Calculated properties

Calculations on the neutral point defect $\mathrm{O_{i}}$ in AuAg$_{14}$Bi (Amm2, orthorhombic) (32-atom cell, from the pure elements) with DFT-PBEsol yield a formation energy of 0.4 eV.

Calculations on the neutral point defect $\mathrm{Vac_{Ge}}$ in Rh$_2$Ga$_2$Ge (P-3m1, trigonal) (30-atom cell, from the pure elements) with PET-MAD-S 1.6 (machine-learned potential) yield a formation energy of 1.7 eV.

With DFT-PBEsol, we obtain for a neutral Pd vacancy (site 4 of 4) in Ca2MnPd9 (P4/mmm) (24-atom cell, from the pure elements) a formation energy of 1.3 eV.

With DFT-PBEsol, we obtain for a neutral Ga vacancy in HfCo2Ga (Fm-3m) (32-atom cell, from the pure elements) a formation energy of 3.7 eV.

Calculations on the neutral point defect $\mathrm{Vac_{Ga}}$ in GaAl$_3$As$_2$P$_2$ (Pm, monoclinic) (32-atom cell, from the pure elements) with PBEsol+D3(BJ) (remark: doubtful: it includes the strain energy of another functional's geometry) yield a formation energy of 4.7 eV.

With DFT-HSE06, we obtain for a neutral Si vacancy in SrPd4Si (Pmma) (24-atom cell, from the pure elements) (remark: doubtful: it includes the strain energy of another functional's geometry) a formation energy of 2.6 eV.

Calculations on the neutral point defect $\mathrm{Vac_{Se}}$ (site 2 of 2) in PbCd$_2$Se$_3$ (C2/c, monoclinic) (36-atom cell, from the pure elements) with SevenNet-0+D3(BJ) (machine-learned potential) yield a formation energy of 1.4 eV.

Calculations on the neutral point defect $\mathrm{Vac_{Zr}}$ in Zr$_2$AlC (R-3m, rhombohedral) (28-atom cell, from the pure elements) with DFT-PBEsol yield a formation energy of 5.5 eV.

Calculations on the neutral point defect $\mathrm{Cu_{i}}$ in La$_2$PoH$_4$ (R-3m, rhombohedral) (49-atom cell, from the pure elements) with DFT-PBEsol yield a formation energy of 1.3 eV.

With DFT-PBEsol, we obtain for the neutral point defect $\mathrm{P_{As}}$ in Y$_6$As$_2$PTe$_3$ (P-1, triclinic) (36-atom cell, from the pure elements) a formation energy of -0.3 eV.

Calculations on the neutral point defect $\mathrm{Vac_{Sc}}$ in LaScGa$_2$ (P4/mmm, tetragonal) (32-atom cell, from the pure elements) with DFT-r2SCAN yield a formation energy of 2.0 eV.

With PET-MAD-S 1.6 (machine-learned potential), we obtain for the neutral point defect $\mathrm{W_{i}}$ in Cs$_2$WClBr$_5$ (I4mm, tetragonal) (36-atom cell, from the pure elements) a formation energy of 2.5 eV.